- KNbWO$_{6}$ [#46]: r²SCAN+rVV10 density 4.86 g/cm^3, energy above the convex hull of competing phases 6 meV per atom, atomization energy per atom 6.30 eV/atom
- Tl$_{3}$TaS$_{4}$ [#173]: GGA-PBE net spin moment 0.00 μ_B/atom
- K$_{3}$Cr$_{4}$F$_{12}$ [#229]: r²SCAN density 3.44 g/cm^3, energy above the convex hull of competing phases 37 meV per atom, atomization energy per atom 4.37 eV/atom, DOS at E$_{F}$ 0.17 per eV per atom
- SrPd2Au3 [P6/mmm]: r²SCAN V/N 20.1 A^3/atom
- Be$_{2}$ReN$_{3}$ [#194]: r²SCAN heat of formation -0.88 eV/atom
- LiMnTiCl$_{6}$ [#149]: r²SCAN+U+rVV10 net spin moment 0.00 μ_B/atom
- K$_{3}$As$_{2}$Br$_{9}$ [#164]: HSE computed E$_{gap}$ 2.41 eV
- Y$_{2}$Be$_{2}$O$_{5}$ [#15]: r²SCAN V/N 10.2 A^3/atom
- Cs$_{3}$Sn$_{2}$I$_{3}$Cl$_{4}$ [#139]: HSE computed direct band gap 1.89 eV, density 3.80 g/cm^3, energy above the convex hull of competing phases 10 meV per atom
- CaFe$_{3}$O(PO$_{4}$)$_{3}$ [#11]: r²SCAN+U density 3.52 g/cm^3, energy above the convex hull of competing phases -8 meV per atom
- Li$_{3}$Cr$_{4}$O$_{8}$ [#166]: r²SCAN+U highest magnetic moment on any atom 2.39 Bohr magnetons, magnetisation μ$_{0M}$ 0.00 T, energy advantage of parallel spin alignment over the best alternative arrangement -11 meV per magnetic atom
- W$_{2}$Os$_{4}$GaSb [#123]: r²SCAN (remark: the magnetic order is undecided) net spin moment 0.15 μ_B/atom
- PaO2F [P-3m1]: HSE computed direct band gap 5.05 eV
- NiMnCl$_{4}$ [#18]: r²SCAN+U V/N 20.9 A^3/atom
- Li$_{2}$NbSe$_{2}$Br [#194]: HSE06+D3 computed direct band gap 1.65 eV, density 5.60 g/cm^3, energy above the convex hull of competing phases 30 meV per atom
- CsCO [#139]: r²SCAN V/N 21.5 A^3/atom
- CrAu2 [Pnma]: r²SCAN highest magnetic moment on any atom 3.72 Bohr magnetons, magnetisation μ$_{0M}$ 0.00 T, spin polarization ratio at the Fermi energy (absolute value) 0.0 %, energy advantage of parallel spin alignment over the best alternative arrangement -212 meV per magnetic atom
- Cs$_{5}$VP$_{2}$Br$_{2}$ [#131]: r²SCAN net spin moment 0.20 μ_B/atom
- CeMg$_{8}$Zn [#8]: r²SCAN density 2.96 g/cm^3, energy above the convex hull of competing phases 91 meV per atom, atomization energy per atom 1.91 eV/atom, DOS at E$_{F}$ 0.57 per eV per atom
- Cs3NiO2(O2)2 [P-1]: r²SCAN+U density 4.02 g/cm^3, energy above the convex hull of competing phases 4 meV per atom
- RbLiF2 [C2/c]: r²SCAN computed E$_{gap}$ 7.31 eV
- K$_{2}$PdBr$_{3}$F [#38]: r²SCAN+rVV10 computed E$_{gap}$ 1.16 eV
- NaUOsO$_{6}$ [#4]: r²SCAN+U density 7.49 g/cm^3
- KCu$_{3}$Cd(CN)$_{6}$ [#5]: r²SCAN density 2.52 g/cm^3, energy above the convex hull of competing phases 287 meV per atom, atomization energy per atom 4.99 eV/atom